Calculated properties

Q: What does r2SCAN+rVV10 give for wurtzite ZnO alloyed with Ca at 50% of the cation sites (cell and ions relaxed to zero stress, single Zn₂₄Ca₂₄O₄₈ SQS cell) (remark: not checked against measurements)?
A: The static dielectric tensor component ε11 = ε22 at constant strain (3 ∥ c) is 8.48 and the c-axis static dielectric constant, strain-clamped is 13.68.

Task: estimate the r2SCAN meta-GGA result for Zn₀.₆₇Mg₀.₃₃O (wurtzite), La content 4.17% of cation sites, compensating cation vacancies 2.08% of cation sites (cell and ions relaxed to zero stress, single Zn₂₉Mg₁₆La₂O₄₈ SQS cell) (remark: not checked against measurements).
Answer: static dielectric tensor component ε11 = ε22 at constant strain (3 ∥ c) 7.90 and c-axis static dielectric constant, strain-clamped 9.92

Task: estimate the DFT-LDA result for ZnO (wurtzite), Ge content 2.08% of cation sites, compensating cation vacancies 2.08% of cation sites (cell and ions relaxed to zero stress, single Zn₄₆GeO₄₈ SQS cell) (remark: not checked against measurements).
Answer: static dielectric tensor component ε11 = ε22 at constant strain (3 ∥ c) 9.59 and c-axis static dielectric constant, strain-clamped 10.53

Q: What does r2SCAN+rVV10 give for Zn₀.₆₇Mg₀.₃₃O (wurtzite), Sc content 12.5% of cation sites, compensating cation vacancies 6.25% of cation sites (cell and ions relaxed to zero stress, single Zn₂₃Mg₁₆Sc₆O₄₈ SQS cell) (remark: not checked against measurements)?
A: The static dielectric tensor component ε11 = ε22 at constant strain (3 ∥ c) is 7.56 and the c-axis static dielectric constant, strain-clamped is 13.19.

Q: What does r2SCAN meta-GGA give for ZnO (wurtzite), Zr content 4.17% of cation sites, compensating cation vacancies 4.17% of cation sites (cell and ions relaxed to zero stress, single Zn₄₄Zr₂O₄₈ SQS cell) (remark: not checked against measurements)?
A: The static dielectric tensor component ε11 = ε22 at constant strain (3 ∥ c) is 9.15 and the c-axis static dielectric constant, strain-clamped is 10.96.

Q: What does HSE06 hybrid DFT give for wurtzite GaN with Nd on 33.3% of the cation sites (stress-free, one quasi-random Ga32Nd16N48 cell) (remark: not checked against measurements)?
A: The static dielectric tensor component ε11 = ε22 at constant strain (3 ∥ c) is 12.83 and the c-axis static dielectric constant, strain-clamped is 16.32.

Task: estimate the r2SCAN+rVV10 result for anion-substituted WZ GaN ([As] = 4.17% of anions) (Ga₄₈N₄₆As₂ supercell, zero stress) (remark: not checked against measurements).
Answer: static dielectric tensor component ε11 = ε22 at constant strain (3 ∥ c) 10.01 and c-axis static dielectric constant, strain-clamped 11.36